Calculated properties

Ba2TiTaO6 (Fm-3m), under 4.5 GPa by WC => density of states within about 0.2 eV of the Fermi level 0.202 states/eV per atom
Ti3V2N4 (C2/m) by PBEsol => elastic Debye temperature 826.6 K
Ca3FeNb2O9 (P-3m1) by MS-B86bl => net moment 0.3 μB/atom
Ba2FeNbO6 (P4/mmm), started as P4/mmm by HSEsol => largest spin moment on one atom 4.226 μB